PBE0-D3(BJ) run on the gas-phase reaction MoO → Mo + O (remark: not checked against measurements) finished: bond dissociation energy at 298 K (as an enthalpy) = 487.0 kJ mol⁻¹, reaction entropy at 298 K and 1 bar = 101 J/(mol K)